First-principles data

slab model of the orthorhombic Pca21 HfO2 (100) surface (free-standing, 6 cation layers), polar axis c, 1×2 cell, bare, doped with 2 Dy for Hf and 1 O vacancy per 51 Å² cell, dopants in the outermost cation layer
functional: r2SCAN on r2SCAN+rVV10 geometries
remark: the same calculation in r2SCAN+rVV10 missed its lab check; the doped film is only metastable; the doped film is only metastable with the dopants in the middle; includes a rearrangement of a face with the dopants in the middle
Dy segregation energy relative to the film centre, negative when favourable: -0.571 eV per Dy

Ga on Si's site near the interface of amorphous SiO2 on amorphous InGaZnO4, 0.1 Å into the amorphous SiO2 from interface 1, at a site bonded to 4 O
functional: DFT-HSE06
remark: one site in one model
net spin magnetic moment in charge state +1: 0.00 μB
shortest bond length of the Ga atom, to O, charge state +1: 1.809 Å
atomic charge of Ga in the intrinsic atomic orbital basis, charge state +1: 1.10 e

bare diamond(100), with symmetric dimers (2×1), C atom (bonded to 3 H and C; C-C 1.51 Å) of intact adsorbed acetylacetone (enol), coverage 0.99 per nm²
functional: HSE06 ΔSCF on r2SCAN+rVV10 geometries
remark: at best metastable, as a reacted form is lower
BE(C 1s) relative to E_vac of the surface prior to adsorption (single-line experimental calibration): 289.71 eV
C 1s core-level shift with respect to the substrate line: -1.29 eV

HfO2 (space group Pca21), Si on Hf's site next to Ta on Hf's site, in its lowest form at each charge
functional: DFT-HSE06
remark: its two charges lie on unlike sites or axes; not checked against measurements
(+/-) thermodynamic transition level above the valence band edge: 4.83 eV
∂(ε(+1/-1) − E_VBM)/∂P: 16 meV/GPa
rate of change with pressure of E_C − E_T for the (+1/-1) level: -7 meV/GPa

4-layer GaSe slab in the AbbA/CaaC/AbbA/BccB stacking order, sites lettered from the bottom, anions in capitals
functional: DFT (LDA)
remark: not checked against measurements
valence band edge referenced to the upper vacuum level: -5.356 eV
CBM vs. vacuum (top surface): -4.163 eV

Si(100)-(2×1), with one H on each dimer atom, reaction Si-H* + Sb(OEt)3 → Si-Sb(OEt)2* + EtOH (ligand exchange on a hydrogen-ended surface), 1.18 nm² cell
functional: ωB97M-V//r2SCAN+rVV10
remark: not checked against measurements
reactant adsorption energy (negative if bound): -0.73 eV
E_rxn (separated products vs. separated reactants): -0.34 eV
reaction energy excluding product desorption (separated reactants to adsorbed products): 0.20 eV

bare Ni(111), surface Ni atom (bonded to 9 Ni, and to S of the adsorbate; 0.1 Å above the adsorbate-free surface's top heavy atom; one of 2 alike) beside reacted EtSH (split into C2H5S (on Ni) and H (on Ni)), coverage 1.20 per nm²
functional: PBEsol ΔSCF on r2SCAN+rVV10 geometries
remark: its lab check passed, but had no case like this; other products may be lower; about the mean of a spin-split line
Ni 2p3/2 core-level shift with respect to the substrate line: -0.05 eV

zircon-type ZrSiO4, nitrogen atom occupying an oxygen lattice site, charge +3, spin 1, about C1 symmetry
functional: DFT-HSE06
remark: this charge is never the stable one; a lower, rearranged state exists
summed spin population Σρ(N): 1.50 electrons
summed spin population Σρ(O): 0.46 electrons
summed spin population Σρ(Si): 0.02 electrons
summed spin population Σρ(Zr): 0.02 electrons

As at the Σ3 (111)[1-10] symmetric tilt grain boundary in fcc Cu, one solute atom per 0.66 nm²
functional: RPBE
remark: only its sign in r2SCAN was checked against measurements
Rice-Wang ΔW_sep per solute, most favorable free-surface site on either side of the fracture (< 0 embrittling): -1.02 eV

non-crystalline In–Ga–Zn oxide with [In]:[Ga]:[Zn] = 10:1:1, Ga atom (with a share of the trapped electrons; neighbours O at 1.88, 1.89 and 1.89 Å; nearest metal In at 2.75 Å; 1.5 Å from the defect) at an O vacancy (charge 0; the missing O was bonded to 2 In and 1 Ga; nearest metals Ga at 1.5 Å, In at 1.6 Å, In at 2.3 Å, In at 3.2 Å and In at 3.5 Å)
functional: DFT-r2SCAN
remark: a learned potential made the glass
sphere-projected s population difference for the same atom (defective minus defect-free): 0.06

rutile GeO2 (space group P42/mnm), As on Ge's site next to N on O's site, charge +1, spin 1/2, about Cs symmetry, nucleus: O with 3 Ge at 1.87 to 1.91 Å, 2.69 Å from the atom with the most spin, mean of 2 alike
functional: DFT-HSE06
smallest-magnitude principal value of the ¹⁷O hyperfine tensor: -1.68 MHz
oxygen-17 hyperfine interaction tensor eigenvalue with the middle absolute value: -1.97 MHz
¹⁷O HFC principal value A_ii (greatest in magnitude): -12.2 MHz
core correction A_1c to the ¹⁷O Fermi-contact hyperfine coupling: 2.42 MHz

monoclinic ZrO2 (space group P21/c), Si on Zr's site next to Y on Zr's site, charge -1, C1 symmetry
functional: PBEsol at r2SCAN's lattice
average Si–O bond length over 4 bonds to the defect Si: 1.669 Å

amorphous In-Ga-Zn oxide (In:Ga:Zn = 5:1:6), O atom (bonded to 2 In, 1 Ga and 1 Zn at 1.84 to 2.22 Å), defect-free, quenched sample 6
functional: r2SCAN with semicore states
remark: such values missed their lab check; a learned potential made the glass
¹⁷O quadrupolar coupling constant C_Q: -3.23 MHz

Ru30Si45O25 in amorphous form, melt-quenched
functional: DFT-PBEsol
remark: its elements have begun to separate, so it may depend on the cell's size; a learned potential made the glass
typical distance from O to the nearest atom of the same element: 2.54 Å
representative nearest-Ru distance for O atoms: 3.33 Å
representative nearest-Si distance for O atoms: 1.64 Å
typical distance from Ru to the nearest atom of the same element: 2.76 Å
representative nearest-Si distance for Ru atoms: 2.33 Å
typical distance from Si to the nearest atom of the same element: 2.66 Å

GaP (gallium phosphide), copper atom occupying a gallium lattice site, net spin 1 μB at charge -1 and 0 μB at charge -2
functional: DFT-HSE06
remark: such values missed their lab check
lattice relaxation energy in charge state -1, starting from the relaxed structure of charge state -2: 0.13 eV
Huang–Rhys factor in charge state -1, starting from the geometry of charge state -2: 6.7
effective phonon energy at charge -1, -1/-2 configuration coordinate: 18 meV
lattice relaxation energy in charge state -2, starting from the relaxed structure of charge state -1: 0.14 eV
Huang–Rhys factor in charge state -2, starting from the geometry of charge state -1: 6.9
effective phonon energy at charge -2, -1/-2 configuration coordinate: 18 meV

the reaction Rh(CH2CHCHCH2)(Cp)* + O* → Rh(cyclo[CCHCHCHCH])(CH2CHCHCH2)* + OH* on Rh(100)
functional: RPBE//rev-vdW-DF2
remark: an adsorbate's ring lies on the surface, and has nearly left its metal; a lower path, on which other bonds change too, may exist
activation energy relative to the separately adsorbed reactants: 1.58 eV

amorphous gallium zinc oxide with an atomic Ga:Zn ratio of 1:2, O atom (bonded to 1 Ga and 3 Zn; 3.82 Å from the defect) at an O vacancy (charge +2; the missing O was bonded to 1 Ga and 3 Zn; nearest metals Zn at 2.3 Å, Zn at 2.4 Å, Zn at 2.7 Å, Ga at 3.0 Å and Ga at 3.5 Å)
functional: DFT-r2SCAN
remark: not checked against measurements; a learned potential made the glass; without the cell's charged background, about 0.2 eV higher per unit of positive charge; with the core hole its sign may differ
initial-state O 1s core-level binding energy shift relative to the O average in the defect-free film: 0.07 eV
initial-state ΔBE(O 1s) vs. the same atom without the defect: -0.37 eV

IrSi (space group Pnma), free-standing 1.07 nm diameter [001] nanowire, 40 atoms per repeat, as Ir20Si20, 300 K, current along the wire
functional: RPBE on rescaled r2SCAN geometries
remark: not checked against measurements
ballistic conductance at E − E_F = -0.2 eV: 4.15 G₀
ballistic conductance at E − E_F = -0.1 eV: 3.36 G₀
ballistic conductance at E − E_F = +0.1 eV: 4.68 G₀
ballistic conductance at E − E_F = +0.2 eV: 3.82 G₀

gas-phase protolysis Rh(C2H4)2(acac) + N2H4 → Rh(NH2NH)(C2H4)2 + Hacac, Hacac: acetylacetone (enol), acac: acetylacetonate
functional: PW6B95-D3(BJ)//ωB97X-D3(BJ)
remark: the same calculation in ωB97M-V missed its lab check on transition metals' reaction enthalpies
heat of reaction ΔH at 298 K: 90.4 kJ/mol

bilayer of HfSSe (S-Hf-Se from the bottom) in AbC CbA stacking, sites lettered from the bottom, anions in capitals
functional: rev-vdW-DF2
remark: not checked against measurements
electrostatic potential difference (vacuum above minus vacuum below): -74.9 mV

wurtzite beryllium oxide, interstitial iron atom
functional: DD-RSH-CAM
remark: a lower state may be missing; a further charge may be stable; the guest may have taken a host atom's site; this method missed its lab check
maximum stable charge state, q_max: 3 e

α-cristobalite SiO2(101) with 4.9 single silanols per nm², band of the rock of CH3 bonded to Si (the highest in wavenumber of 3 such; 3 modes per cell) at the reacting site before the step O-SiMe3* + AlCl3 → O-AlCl2* + SiMe3Cl (earlier: SiMe3(NMe2) binds at O-H and loses NMe2 as HNMe2), 1.6 nm² cell
functional: DFT-PBEsol
remark: not checked against measurements; rough, from few k-points
IR band intensity per simulation cell (sum over both field directions parallel to the surface): 390 km/mol

the aqueous cleavage of the Ge-O bond of Ge(OH)3-OSiH3 (a cluster model of SiGe's oxide) by F⁻, 6 further explicit waters, etchant at 1 mol/L, associative path
functional: ωB97M-V/SMD//B3LYP-D4
remark: this method missed its lab check
relative Gibbs energy of the pre-reactive complex (25 °C, separated reactants as zero): -0.3 kJ/mol
relative Gibbs energy of TS1 (Ge-F formation, 25 °C, separated reactants taken as zero): 24.7 kJ/mol
Gibbs free energy change for forming the intermediate adduct from the separated reactants at 25 °C: -4.1 kJ/mol
free energy of the second transition state (Ge–O bond breaking) relative to the isolated reactants at 25 °C: 49.5 kJ/mol
Gibbs free energy of the product complex relative to the separated reactants at 25 °C: 11.6 kJ/mol

AlN (aluminum nitride), hafnium–hafnium complex (Hf_Al–Hf_Al), charge 0, spin 1, about Cs symmetry, nucleus: Al with 4 N at 1.85 to 1.90 Å, 3.03 Å from the atom with the most spin
functional: r2SCAN on HSE06 geometries
remark: the ground state is unsure
quadrupole coupling constant C_Q(²⁷Al): -3.33 MHz
spin density integrated over the atom's Voronoi cell: 0.039 electrons